potassium trichlorocadmate [R3̄m]
functional: HSE06
calculated bandgap: 4.5 eV

LiAlSi2N4 [Pc]
functional: HSE06
calculated bandgap: 6.0 eV

NbPa₃S₄ [R3̄m]
functional: r²SCAN
calculated bandgap: 0.0 eV

Ag2S [R-3m]
functional: HSE06
calculated bandgap: 2.0 eV
expt.: Ag2S (monoclinic, P21/c): band gap 1.0 eV

TlLi₅Se₃ [Cm]
functional: HSEsol
calculated bandgap: 2.0 eV

rock-salt copper monoiodide
functional: vdW-DF-cx
calculated bandgap: 0.0 eV
expt.: CuI (γ, F-43m): band gap 3.1 eV (direct)

Bi₂SrRa₂ [P3̄m1]
functional: HSE06
calculated bandgap: 0.3 eV

FrIF [R3̄m]
functional: HSE06
calculated bandgap: 3.2 eV

Sn₄InCs₃ [Pmn2₁]
functional: r²SCAN
calculated bandgap: 0.9 eV

TiRbF₅ [P2₁]
functional: r²SCAN+U
calculated bandgap: 5.4 eV

PdGeTeO₆ [P312]
functional: HSE06
calculated bandgap: 3.4 eV

CdY₂Li₂Te₅ [P3m1]
functional: HSE06
calculated bandgap: 1.6 eV

TeO2 [Fdd2]
functional: HSE06
calculated bandgap: 4.4 eV
expt.: TeO2 (P41212): optical gap 3.5 eV

Bi₄Au₃La₃ [I4̄3d]
functional: r²SCAN+rVV10
calculated bandgap: 0.6 eV

sodium orthophosphate [Pmn2₁]
functional: DD-r²SCANH
calculated bandgap: 8.7 eV

RhPSe [Pca2₁]
functional: HSE06
calculated bandgap: 1.7 eV